When Ca2LaAg2Al7 (space group R-3m) is calculated with HSE06 (remark: doubtful: it includes the strain energy of another functional's geometry), the energy of mixing from Ca3Ag2Al7 and La3Ag2Al7 in the R-3m structure is -1.557 meV/atom.